Simulation summary

At the TASK level, substitutional As on the S site in orthorhombic Rb₂NiS₂ [Immm] (dopant: As, 25%) shows a total magnetic moment per cell of 1 μ_B and a highest spin moment of any atom of 0.349 μ_B.
At the PET-OMat-S+D3(BJ) (machine-learned potential) level, a monoclinic ordered In₀.₈Ga₀.₂P₀.₂Sb₀.₈(0 1 0) slab [Cm] (film thickness 4.5 Å) shows an E_surf of 0.51 J m⁻².
At the GGA-PBEsol level, trigonal Ru₃Ir₂Ni [P3m1] (remark: without LO-TO splitting) shows a top zone-centre optical mode of 275 1/cm.
According to LDA, rhombohedral Zn₃Al [R-3m] has a computed bandgap of 0.00 eV.